Computed values

According to SOGGA, rhombohedral Sc4Rh2AuCu(10-10) (R-3m, #166) (thickness t = 6.6 Å) has a computed band gap of 0.00 eV.
At the AM05 level, tetragonal Au5Cu3(110) (P4/mmm, #123) (thickness t = 4.0 Å) shows a computed band gap of 0.00 eV.
According to WC, tetragonal ordered CaSnAs0.5P0.5 (P4mm, #99) has a computed band gap of 0.00 eV.
At the DFT-HSE06 level, rhombohedral Cu3Al4 (R-3m, #166) shows a computed band gap of 0.00 eV.
At the PBEsol+DMFT level, rhombohedral Co2Pt2Ni3(11-20) (R-3m, #166) (thickness t = 5.2 Å) shows a computed band gap of 0.00 eV.
According to DFT-HSE06, a (001) film of Ir2In5 (about 11 Å thick, with Zn for the outermost In) has a computed band gap of 0.00 eV.
According to DFT-HSE06, rhombohedral ZnInAsTe(11-20) (R3m, #160) (thickness t = 4.3 Å) has a computed band gap of 2.42 eV.
At the optB88-vdW level, rhombohedral Y4Ir2Pd (R-3m, #166) shows a computed band gap of 0.00 eV.